Computed values

crystal, symmetry, system, experiment, theory, remark, result
cubic perovskite BaTiO3, -, -, "band gap 3.41 eV (thermal gap from high-temperature equilibrium conductivity (above 600 C), conductivity minimum vs PO2)", HSE06, -, calculated VBM–CBM gap 3.26 eV
SnWO5, Cm, "Hf replacing Sn (HfSn) (site 2 of 3), substitution level 1/6", -, PBE, -, calculated largest Eg near the Fermi energy 2.025 eV; calculated gap between the highest occupied and lowest unoccupied levels 2.025 eV
CoNiCu, P3m1, "(11-20) surface, 6.2 Å film", -, r²SCAN, -, density of states N(E) averaged over approximately EF ± 0.2 eV 0.711 states/eV per atom; spin polarization around the Fermi energy -61.60 %; maximum local spin moment 2.086 Bohr magnetons
Sr2OsH6, Fm-3m, -, -, PW91, -, volume 12.4 A^3/atom
BaPbSr2Ti4O12, P4/mmm, -, -, PBE, doubtful, electron effective mass m* 0.58 m0
ZrTiO4 (100), Pmma, slab thickness = 9.7 Å, -, r²SCAN, -, ⟨dNN⟩ 1.941 Å; vertical distance between the film's topmost and bottommost nuclei 8.679 Å; shortest interatomic distance 1.786 Å
Zn4S3O, P-43m, -, -, BLYP, -, calculated VBM–CBM gap 1.08 eV
Ti4CS (100), I-4m2, slab thickness = 4.5 Å, -, PBEsol, doubtful: it includes the strain energy of another functional's geometry, surface energy γ 1.28 J/m2